{"formula": "P on Sb's site in free-standing monolayer antimonene (buckled honeycomb)", "xc": "rev-vdW-DF2", "preferred charge state when the Fermi level lies at the middle of the band gap [e]": 0.00}
{"formula": "Co_W defect in a free-standing 2H-WS2 monolayer", "xc": "rev-vdW-DF2", "preferred charge state when the Fermi level lies at the middle of the band gap [e]": 0.00}
{"formula": "In adatom on a freestanding 2H-MoSe2 monolayer", "xc": "rev-vdW-DF2", "preferred charge state when the Fermi level lies at the middle of the band gap [e]": 1}
{"formula": "in-layer S_int in 2H-MoS2 (free-standing monolayer, ε_xx = ε_yy = +4%)", "xc": "rev-vdW-DF2", "preferred charge state when the Fermi level lies at the middle of the band gap [e]": 0.00}
{"formula": "Ti_B in free-standing monolayer h-BN", "xc": "dielectric-dependent range-separated hybrid r2SCAN", "preferred charge state when the Fermi level lies at the middle of the band gap [e]": 0.00, "maximum stable defect charge q_max [e]": 1, "most negative thermodynamically stable charge [e]": -1}
{"formula": "pair of nitrogen atoms replacing neighboring selenium atoms on opposite faces of a free-standing 2H-phase WSe2 monolayer", "xc": "rev-vdW-DF2", "preferred charge state when the Fermi level lies at the middle of the band gap [e]": 0.00}
{"formula": "P on Se's site in free-standing monolayer 1T-ZrSe2", "xc": "dielectric-dependent range-separated hybrid r2SCAN", "remark": "a charge is only barely stable", "preferred charge state when the Fermi level lies at the middle of the band gap [e]": -1, "maximum stable defect charge q_max [e]": 2, "most negative thermodynamically stable charge [e]": -1}
{"formula": "Sb_Mo defect in a free-standing 2H-MoTe2 monolayer", "xc": "dielectric-dependent range-separated hybrid r2SCAN", "preferred charge state when the Fermi level lies at the middle of the band gap [e]": 0.00, "maximum stable defect charge q_max [e]": 1, "most negative thermodynamically stable charge [e]": -1}
{"formula": "vacancy of Hf beside a vacancy of S in free-standing monolayer 1T-HfS2", "xc": "dielectric-dependent range-separated hybrid r2SCAN", "preferred charge state when the Fermi level lies at the middle of the band gap [e]": 0.00, "maximum stable defect charge q_max [e]": 2, "most negative thermodynamically stable charge [e]": -2}
{"formula": "C_Se in free-standing monolayer 1T-SnSe2", "xc": "HSE06", "preferred charge state when the Fermi level lies at the middle of the band gap [e]": 1, "maximum stable defect charge q_max [e]": 2, "most negative thermodynamically stable charge [e]": 0.00}
{"formula": "free-standing 1T-ZrS2 ML with OH in place of one S atom", "xc": "rev-vdW-DF2", "preferred charge state when the Fermi level lies at the middle of the band gap [e]": 1}
{"formula": "Cl adatom defect in free-standing monolayer MoSi2N4", "xc": "rev-vdW-DF2", "preferred charge state when the Fermi level lies at the middle of the band gap [e]": -1}
{"formula": "Si_In in free-standing monolayer InSe", "xc": "HSE06", "preferred charge state when the Fermi level lies at the middle of the band gap [e]": 1, "maximum stable defect charge q_max [e]": 1, "most negative thermodynamically stable charge [e]": 0.00}
{"formula": "interstitial atom of Ni sitting inside the free-standing GaSe monolayer", "xc": "HSE06", "preferred charge state when the Fermi level lies at the middle of the band gap [e]": 0.00, "maximum stable defect charge q_max [e]": 1, "most negative thermodynamically stable charge [e]": 0.00}
{"formula": "vacancy of Se in unsupported monolayer SnSe in the puckered phase", "xc": "dielectric-dependent range-separated hybrid r2SCAN", "preferred charge state when the Fermi level lies at the middle of the band gap [e]": 0.00, "maximum stable defect charge q_max [e]": 2, "most negative thermodynamically stable charge [e]": -2}
{"formula": "free-standing puckered GeS ML with Ga at one Ge site", "xc": "r2SCAN+rVV10", "preferred charge state when the Fermi level lies at the middle of the band gap [e]": 0.00}
{"formula": "free-standing puckered GeSe ML with N at one Se site", "xc": "dielectric-dependent range-separated hybrid r2SCAN", "preferred charge state when the Fermi level lies at the middle of the band gap [e]": -1, "maximum stable defect charge q_max [e]": 1, "most negative thermodynamically stable charge [e]": -1}
{"formula": "Mg_Sn in free-standing monolayer 1T-SnS2", "xc": "HSE06", "remark": "a charge is only barely stable", "preferred charge state when the Fermi level lies at the middle of the band gap [e]": 0.00, "maximum stable defect charge q_max [e]": 2, "most negative thermodynamically stable charge [e]": -2}
{"formula": "Pt_S in free-standing monolayer 1T-PtS2", "xc": "r2SCAN+rVV10", "preferred charge state when the Fermi level lies at the middle of the band gap [e]": 0.00}
{"formula": "an adatom of Ti on free-standing monolayer GaS", "xc": "rev-vdW-DF2", "preferred charge state when the Fermi level lies at the middle of the band gap [e]": 0.00}
{"formula": "Si_P in free-standing monolayer phosphorene", "xc": "r2SCAN+rVV10", "preferred charge state when the Fermi level lies at the middle of the band gap [e]": 0.00}
{"formula": "Te_Se in free-standing monolayer 1T-PtSe2", "xc": "HSE06", "preferred charge state when the Fermi level lies at the middle of the band gap [e]": 0.00, "one and only stable charge state [e]": 0.00}
{"formula": "Sn_O in free-standing monolayer SnO", "xc": "HSE06", "remark": "a further charge may be stable", "preferred charge state when the Fermi level lies at the middle of the band gap [e]": 0.00, "maximum stable defect charge q_max [e]": 2, "most negative thermodynamically stable charge [e]": -2}